Simulation summary

tetragonal Zn<sub>3</sub>MgTe<sub>4</sub> (I-42m) was studied in a fit to the RPA's screening (on r²SCAN's bands), where its screening parameter μ equals 1.15 Å⁻¹.
V36CrRh17C18 (P-6m2) was studied in r²SCAN, where its net spin moment equals 0.02 Bohr magnetons per atom.
Within HSE, rhombohedral YCrB<sub>2</sub>O<sub>6</sub> (R-3) is found to have a calculated direct band gap of 5.18 eV, a density of 4.23 g/cm3 and a signed distance to the hull of all other phases (positive above) of 15 meV/atom.
tetragonal Y<sub>5</sub>SbTe<sub>4</sub> (I4/mmm) was studied in r²SCAN, where its density equals 6.07 g/cm3, its signed distance to the hull of all other phases (positive above) equals 22 meV/atom, its E<sub>coh</sub> equals 4.74 eV/atom and its total DOS at the Fermi energy equals 0.54 per eV per atom.
Within r²SCAN, CaAl2O4 (Cmcm) is found to have a density of 3.95 g/cm3, a signed distance to the hull of all other phases (positive above) of 91 meV/atom and an E<sub>coh</sub> of 6.18 eV/atom. In experiments on CaAl2O4 (P21/c), the density is 2.98 g/cm³ (printed as relative density).
Within the study of a defect (r²SCAN, against HSE06's band edges), a zirconium dopant on a molybdenum site in monoclinic Mo<sub>4</sub>Sr<sub>5</sub>Ba<sub>7</sub>N<sub>16</sub> (P2<sub>1</sub>) is found to have a formation energy of the defect with the Fermi level at mid-gap, under growth conditions that favour it of 2.33 eV.
triclinic Sn<sub>16</sub>Zn<sub>15</sub>HfSb<sub>16</sub>P<sub>16</sub> (P1) was studied in r²SCAN+rVV10, where its K<sub>0</sub> equals 60 GPa.
Within r²SCAN+U, Li3Cr3TiO8 (R-3m) is found to have a ΔE<sub>f</sub> of -2.54 eV/atom.
Within r²SCAN+rVV10, monoclinic Ti<sub>6</sub>N<sub>5</sub> (C2/m) is found to have a ΔE<sub>f</sub> of -1.93 eV/atom.
Within r²SCAN+rVV10, cubic Be<sub>7</sub>Cd<sub>24</sub>CuSe<sub>32</sub> (P-43m) is found to have a ΔE<sub>f</sub> of -0.71 eV/atom.
C4N6 (Cmce) was studied in r²SCAN, where its density equals 1.49 g/cm3, its signed distance to the hull of all other phases (positive above) equals 716 meV/atom and its E<sub>coh</sub> equals 5.21 eV/atom.
Within r²SCAN0, rhombohedral PrSr<sub>8</sub>Ba<sub>7</sub>O<sub>16</sub> (R-3m) (remark: 4f moments left out) is found to have a net spin moment of 0.00 Bohr magnetons per atom.